Calculated properties

| compound | case | functional | remark | result |
|---|---|---|---|---|
| In-Ga-O in the amorphous phase (In:Ga at. ratio 2:1) | O atom (bonded to 3 Ga; 2.65 Å from the defect) at an O vacancy holding two H (charge 0; as two H on metals; the missing O was bonded to 2 In and 2 Ga; nearest metals Ga at 2.0 Å, Ga at 2.0 Å, In at 2.6 Å, In at 2.6 Å and Ga at 3.5 Å) | r2SCAN | such values missed their lab check; a learned potential made the glass | quadrupole coupling C_Q of ¹⁷O 4.67 MHz; field-gradient asymmetry η 0.78 |
| a-Zr2Al2O7 | reaction Al-O + H2 → Al-H + H-O of one molecule with one Al-O bond, site: 1.83 Å Al–O bond (typical), attacked Al CN 5 (O), leaving O with 2 Al and 1 Zr neighbours at 105° and 152° to the bond, molecule present, not yet reacted | r2SCAN+rVV10 | a learned potential made the glass | Bader charge of the attacked Al 2.51 e; Bader charge of the leaving O -1.54 e; Bader charge of the molecule's attacking H -0.02 e; Bader charge of the transferred H -0.02 e |